Calculated properties

[DFT-HSE06] GaAl7N8 (space group Cmmm), -1% biaxial strain in the (001) plane: calculated direct band gap = 5.306 eV
[rev-vdW-DF2] Lu2BiPO6 (space group R3m): electron effective mass m* = 0.97 m_0